According to r²SCAN, Mg3Hg4Se2Te5 in #160 has a ρ of 6.083 g/cm^3, a mean nearest-neighbour distance of 2.740 Å, a cell length a of 4.525 Å, a c of 77.20 Å and an average of the 4 shortest interatomic distances from the Mg site of 2.719 Å.
At the r²SCAN level, Au8Ag in #139 shows a ρ of 17.58 g/cm^3.
According to GGA-PBEsol, Ru5Al2 in #166 has a ρ of 9.730 g/cm^3, a mean nearest-neighbour distance of 2.565 Å, a cell length a of 4.197 Å, a c of 18.77 Å and a d_avg (Ru site to first-shell neighbours) of 2.733 Å.
According to HSE, K2TeI2Br2 in #38 has a ρ of 3.466 g/cm^3, a mean nearest-neighbour distance of 3.050 Å, a cell length a of 9.002 Å, a unit cell dimension b of 11.54 Å and a c of 11.43 Å.
As measured, InN (wurtzite, P63mc) has a density of 6810 kg/m³ (300 K). According to r²SCAN, rock-salt InN in #225 has a ρ of 8.443 g/cm^3, a mean nearest-neighbour distance of 2.331 Å, a cell length a of 4.662 Å and an average of the 6 shortest interatomic distances from the In site of 2.331 Å.
At the r²SCAN level, V15Nb in #65 shows a ρ of 6.536 g/cm^3, a mean nearest-neighbour distance of 2.567 Å, a cell length a of 6.016 Å, a unit cell dimension b of 8.472 Å, a c of 8.544 Å and an average of the 8 shortest interatomic distances from the Nb site of 2.641 Å.
At the rev-vdW-DF2 level, V2Hf2S5Se3 in Pm shows a ρ of 5.769 g/cm^3, a mean nearest-neighbour distance of 2.451 Å, a cell length a of 6.038 Å, a unit cell dimension b of 3.470 Å, a c of 11.76 Å and a conventional unit-cell parameter β of 90.34 deg.
At the r²SCAN level, TaNbNi in #129 shows a ρ of 11.89 g/cm^3, a mean nearest-neighbour distance of 2.667 Å, a cell length a of 3.210 Å, a c of 9.009 Å and an average of the 14 shortest interatomic distances from the Ni site of 2.817 Å.
According to r²SCAN, In2Cu3 in #166 has a ρ of 8.217 g/cm^3, a mean nearest-neighbour distance of 2.592 Å, a cell length a of 3.002 Å, a c of 32.66 Å and an average of the 12 shortest interatomic distances from the In site of 3.068 Å.
According to rev-vdW-DF2, Ga4S3Se2Te in #8 has a ρ of 4.959 g/cm^3, a mean nearest-neighbour distance of 2.452 Å, a cell length a of 6.446 Å, a unit cell dimension b of 3.666 Å, a c of 18.83 Å and a conventional unit-cell parameter β of 95.94 deg.
In the lab, SiSSe (phase not stated) shows a density of 2.67 g/cm³ (orthorhombic, shock-synthesised, X-ray density). At the HSE06+D3 level, SiSSe in #17 shows a ρ of 3.235 g/cm^3 and a mean nearest-neighbour distance of 2.192 Å.
At the HSE level, Sc3Y2Ga2N7 in R3m shows a ρ of 5.603 g/cm^3, a mean nearest-neighbour distance of 2.245 Å, a cell length a of 3.225 Å, a c of 54.30 Å and an average of the 6 shortest interatomic distances from the Y site of 2.354 Å.
According to r²SCAN, Mg6S2SeTe3 in P3m1 has a ρ of 3.269 g/cm^3, a mean nearest-neighbour distance of 2.582 Å, a cell length a of 4.306 Å, a c of 21.25 Å and an average of the 4 shortest interatomic distances from the Mg site of 2.649 Å.
At the GGA-PBEsol level, Fe4CoPd3 in #123 shows a ρ of 9.863 g/cm^3, a mean nearest-neighbour distance of 2.561 Å, a cell length a of 2.680 Å, a c of 14.10 Å and an average of the 12 shortest interatomic distances from the Pd site of 2.658 Å.
According to GGA-PBEsol, Ru3CoNi4 in #123 has a ρ of 10.70 g/cm^3, a mean nearest-neighbour distance of 2.511 Å, a cell length a of 2.543 Å, a c of 14.32 Å and an average of the 12 shortest interatomic distances from the Ru site of 2.558 Å.
At the HSE level, Mg3ZnO4 in #65 shows a ρ of 4.468 g/cm^3, a mean nearest-neighbour distance of 2.099 Å, a cell length a of 5.965 Å, a unit cell dimension b of 8.439 Å, a c of 2.987 Å and an average of the 6 shortest interatomic distances from the Zn site of 2.131 Å.
At the r²SCAN level, Al5P3As2 in #5 shows a ρ of 2.932 g/cm^3, a mean nearest-neighbour distance of 2.388 Å, a cell length a of 12.41 Å, a unit cell dimension b of 5.553 Å, a c of 8.777 Å and a conventional unit-cell parameter β of 135.0 deg.
According to r²SCAN, VRuFeIn in F-43m (remark: doubtful: a missing or small moment may come from starting with too little spin, or none) has a ρ of 9.591 g/cm^3, a mean nearest-neighbour distance of 2.628 Å, a cell length a of 6.068 Å and an average of the 8 shortest interatomic distances from the V site of 2.628 Å.
At the r²SCAN level, MgAu8 in #139 shows a ρ of 16.92 g/cm^3, a mean nearest-neighbour distance of 2.876 Å, a cell length a of 8.758 Å, a c of 4.094 Å and an average of the 12 shortest interatomic distances from the Au site of 2.915 Å.
According to r²SCAN, In3Al4P4As3 in #160 has a ρ of 4.013 g/cm^3, a mean nearest-neighbour distance of 2.456 Å, a cell length a of 4.050 Å, a c of 70.00 Å and an average of the 4 shortest interatomic distances from the As site of 2.546 Å.
At the r²SCAN level, Fe9Co2Pd in P4/mmm shows a ρ of 8.407 g/cm^3, a mean nearest-neighbour distance of 2.477 Å, a cell length a of 4.080 Å, a c of 8.624 Å and an average of the 8 shortest interatomic distances from the Pd site of 2.549 Å.
At the GGA-PBEsol level, TiMoCo10 in #148 shows a ρ of 9.295 g/cm^3, a mean nearest-neighbour distance of 2.440 Å, a cell length a of 4.326 Å, a c of 24.24 Å and an average of the 12 shortest interatomic distances from the Ti site of 2.496 Å.
According to GGA-PBEsol, In2AgSb in Amm2 has a ρ of 6.835 g/cm^3, a mean nearest-neighbour distance of 2.794 Å, a cell length a of 4.611 Å, a unit cell dimension b of 5.141 Å, a c of 9.414 Å and an average of the 6 shortest interatomic distances from the Ag site of 2.804 Å.
At the r²SCAN level, MgGeF6 in #163 shows a ρ of 3.892 g/cm^3, a mean nearest-neighbour distance of 1.829 Å, a cell length a of 4.816 Å, a c of 8.960 Å and an average of the 6 shortest interatomic distances from the Ge site of 1.806 Å.
According to r2SCAN+D3(BJ), MgAs4S8 in #2 has a ρ of 3.299 g/cm^3, a mean nearest-neighbour distance of 2.334 Å, a cell length a of 6.839 Å, a unit cell dimension b of 7.164 Å, a c of 7.841 Å and a d_avg (S site to first-shell neighbours) of 2.415 Å.
At the r²SCAN level, In2Al4As5P in #156 shows a ρ of 4.250 g/cm^3, a mean nearest-neighbour distance of 2.467 Å, a cell length a of 4.075 Å, a c of 20.19 Å and an average of the 4 shortest interatomic distances from the P site of 2.440 Å.
At the r²SCAN level, Mg6SnSiO2 in P4/mmm shows a ρ of 3.494 g/cm^3, a mean nearest-neighbour distance of 2.300 Å, a cell length a of 6.030 Å, a c of 4.242 Å and an average of the 2 shortest interatomic distances from the Mg site of 2.129 Å.
At the r²SCAN level, Al2In2NPAs2 in C2 shows a ρ of 4.713 g/cm^3, a mean nearest-neighbour distance of 2.238 Å, a cell length a of 7.867 Å, a unit cell dimension b of 10.84 Å, a c of 7.909 Å and a conventional unit-cell parameter β of 90.42 deg.
At the r²SCAN level, Hf2ZrNi4P4 in #121 shows a ρ of 8.244 g/cm^3, a mean nearest-neighbour distance of 2.357 Å, a cell length a of 5.456 Å, a c of 10.92 Å and an average of the 4 shortest interatomic distances from the P site of 2.355 Å.
According to r²SCAN, In2Ga2PSb3 in #156 has a ρ of 5.333 g/cm^3, a mean nearest-neighbour distance of 2.652 Å, a cell length a of 4.361 Å, a c of 14.47 Å and an average of the 4 shortest interatomic distances from the P site of 2.585 Å.
At the GGA-PBEsol level, GdAlH6 in #166 shows a ρ of 4.729 g/cm^3, a mean nearest-neighbour distance of 1.794 Å, a cell length a of 6.212 Å, a c of 5.996 Å and an average of the 12 shortest interatomic distances from the Gd site of 2.285 Å.
At the HSE level, GaScB2N4 in #119 shows a ρ of 3.842 g/cm^3, a mean nearest-neighbour distance of 1.490 Å, a cell length a of 5.053 Å, a c of 6.509 Å and an average of the 6 shortest interatomic distances from the B site of 2.145 Å.